Computed values

the gas-phase protolysis WOF4 + CH3CH2OH → WO(CH3CH2O)F3 + HF
functional: PW6B95-D3(BJ)//ωB97X-D3(BJ)
remark: the same calculation in ωB97M-V missed its lab check on activation energies
Δ‡H at 298 K (singlet PES, referenced to separated reactants): -3.5 kJ mol⁻¹

the gas-phase protolysis Co(CH2CHCH2)(CO)3 + (CH3)3CNH2 → Co((CH3)3CNH)(CO)3 + CH3CHCH2
functional: PW6B95-D3(BJ)//ωB97X-D3(BJ)
remark: the same calculation in ωB97M-V missed its lab check on activation energies
activation enthalpy ΔH‡ at 298 K for the triplet pathway from isolated reactants: 127.4 kJ mol⁻¹

the gas-phase protolysis SiHI2OCH3 + CH3OH → SiI2(OCH3)2 + H2
functional: CCSD(T)//ωB97X-D3(BJ)
remark: the same calculation in ωB97M-V missed its lab check on activation energies; its basis overbinds saddles with such heavy atoms, so the barrier is probably too low
Δ‡H at 298 K (singlet PES, referenced to separated reactants): 111.7 kJ mol⁻¹

the gas-phase abstraction Rh(EtCp)(chd) + CH3 → Rh(cyclo[C(CH2CH2)CHCHCHCH])(chd) + CH4, chd: 1,3-cyclohexadiene
functional: r²SCAN-D4//ωB97X-D3(BJ)
remark: the same calculation in ωB97M-V missed its lab check on activation energies
doublet TS enthalpy relative to isolated reactants (T = 298 K): 40.2 kJ mol⁻¹

the gas-phase protolysis Nb(CH3)3Cl2 + HI → Nb(CH3)3ClI + HCl
functional: PW6B95-D3(BJ)//ωB97X-D3(BJ)
remark: the same calculation in ωB97M-V missed its lab check on activation energies
Δ‡H at 298 K (singlet PES, referenced to separated reactants): 47.0 kJ mol⁻¹

protolytic ligand substitution of Ga(CH$_{3}$)$_{3}$(g) with HN(CH$_{3}$)$_{2}$(g) that produces Ga(N(CH$_{3}$)$_{2}$)(CH$_{3}$)$_{2}$(g) and releases CH$_{4}$(g)
functional: CCSD(T)//ωB97X-D3(BJ)
remark: the same calculation in ωB97M-V missed its lab check on activation energies; its basis overbinds saddles with such heavy atoms, so the barrier is probably too low
Δ‡H at 298 K (singlet PES, referenced to separated reactants): 49.2 kJ mol⁻¹

the gas-phase protolysis SiH(N(CH3)2)3 + HCOOH → Si(N(CH3)2)3(OCHO) + H2
functional: r²SCAN-D4//ωB97X-D3(BJ)
remark: the same calculation in ωB97M-V missed its lab check on activation energies
Δ‡H at 298 K (singlet PES, referenced to separated reactants): 88.1 kJ mol⁻¹

bimolecular oxidative-addition reaction between Mo(CH$_{2}$CHCHCH$_{2}$)$_{2}$(g) and H$_{2}$O(g) producing MoH(CH$_{2}$CHCHCH$_{2}$)$_{2}$(OH)(g)
functional: r²SCAN-D4//ωB97X-D3(BJ)
remark: the same calculation in ωB97M-V missed its lab check on activation energies
Δ‡H at 298 K (singlet PES, referenced to separated reactants): 47.9 kJ mol⁻¹

gas-phase formation of CH$_{3}$N(CH$_{3}$)SiH$_{2}$SiCl$_{3}$ and SiHCl$_{3}$ from SiH$_{3}$N(CH$_{3}$)$_{2}$ and Si$_{2}$Cl$_{6}$ by silylation
functional: ωB97M-V//ωB97X-D3(BJ)
remark: not checked against measurements
Δ‡H at 298 K (singlet PES, referenced to separated reactants): 200.1 kJ mol⁻¹

vapor-phase conversion of Ga(C$_{2}$H$_{5}$)$_{3}$ and CF$_{3}$ into Ga(CH$_{3}$CH)(C$_{2}$H$_{5}$)$_{2}$ and CHF$_{3}$ by an abstraction mechanism
functional: PW6B95-D3(BJ)//ωB97X-D3(BJ)
remark: the same calculation in ωB97M-V missed its lab check on activation energies
doublet TS enthalpy relative to isolated reactants (T = 298 K): 13.8 kJ mol⁻¹

the gas-phase protolysis Ta(CH3)3Cl2 + PH3 → Ta(CH3)3(PH2)Cl + HCl
functional: r²SCAN-D4//ωB97X-D3(BJ)
remark: the same calculation in ωB97M-V missed its lab check on activation energies; the saddle lies below the separated products
Δ‡H at 298 K (singlet PES, referenced to separated reactants): 129.1 kJ mol⁻¹

homogeneous gas reaction in which HfH(CH$_{3}$O)$_{3}$ and AlH$_{3}$ swap ligands to yield HfH$_{2}$(CH$_{3}$O)$_{2}$ and AlH$_{2}$(CH$_{3}$O)
functional: r²SCAN-D4//ωB97X-D3(BJ)
remark: not checked against measurements; the saddle lies below the separated products
Δ‡H at 298 K (singlet PES, referenced to separated reactants): -59.3 kJ mol⁻¹

gas-phase abstraction Rh(C2H4)2(acac) + O → Rh(CH3C(O)CHC(CH2)O)(C2H4)2 + OH, acac: acetylacetonate
functional: r²SCAN-D4//ωB97X-D3(BJ)
remark: the same calculation in ωB97M-V missed its lab check on activation energies
activation enthalpy ΔH‡ at 298 K for the triplet pathway from isolated reactants: -27.5 kJ mol⁻¹

gas-phase abstraction Si(CH3)3(N(CH3)2) + CF3 → Si(CH3)3(N(CH2)(CH3)) + CHF3
functional: ωB97M-V//ωB97X-D3(BJ)
remark: this method missed its lab check on activation energies
doublet TS enthalpy relative to isolated reactants (T = 298 K): 6.8 kJ mol⁻¹

gas-phase oxidative addition Mo(EtCp)2 + CH4 → MoH(EtCp)2(CH3)
functional: PW6B95-D3(BJ)//ωB97X-D3(BJ)
remark: the same calculation in ωB97M-V missed its lab check on activation energies
activation enthalpy ΔH‡ at 298 K for the triplet pathway from isolated reactants: 167.1 kJ mol⁻¹

gas-phase proton-transfer reaction WH(O)₂Cl + H₂ → WH₂(O)₂ + HCl
functional: CCSD(T)//ωB97X-D3(BJ)
remark: the same calculation in ωB97M-V missed its lab check on activation energies; the saddle lies below the separated products; its basis overbinds saddles with such heavy atoms, so the barrier is probably too low
Δ‡H at 298 K (singlet PES, referenced to separated reactants): 134.4 kJ mol⁻¹